DFT results

rhombohedral ScHf3C4 (R-3m) by DFT-r2SCAN → bulk modulus B 218 GPa
cubic PuV2O7 (Pa-3) by DFT-r2SCAN → bulk modulus B 69 GPa
hexagonal Sc4C2SbF2 (P6_3/mmc) by DFT-r2SCAN → bulk modulus B 105 GPa
tetragonal SnGe2O6 (P4_2/mnm) by r²SCAN+U → bulk modulus B 234 GPa
layered LiCrO2 (R-3m) by DFT-r2SCAN → bulk modulus B 138 GPa; vs expt.: bulk modulus = 161 GPa
trigonal Fe2Co9Ru (P-3m1) by DFT-r2SCAN → bulk modulus B 207 GPa
orthorhombic ZrWSi (Pnma) by DFT-r2SCAN → bulk modulus B 200 GPa
NaGdO2 (R-3m) by DFT-r2SCAN → bulk modulus B 85 GPa
Ta9N4 (R-3m) by DFT-r2SCAN → bulk modulus B 287 GPa
trigonal GaAl5O9 (P-3) by DFT-r2SCAN → bulk modulus B 253 GPa
Na2Sr4(O2)5 (P-1) by DFT-r2SCAN → bulk modulus B 56 GPa
tetragonal TiSiAs (P4/nmm) by DFT-PBEsol → bulk modulus B 139 GPa